Ga₄SbBi₃ (space group P4̄3m)
functional: LDA
energy of formation: 0.0 eV/atom

Pt₄Si₅ (space group I4/mmm)
functional: MACE-MPA-0 (machine-learned potential)
remark: doubtful: it relaxed to a cell whose proportions differ from the given one's by over 8%
energy of formation: -0.1 eV/atom

Ga₅Ir₂ (space group C2/c)
functional: r²SCAN
energy of formation: -0.4 eV/atom

YW4Cu3O12 (space group Im-3)
functional: r²SCAN+rVV10
energy of formation: -1.9 eV/atom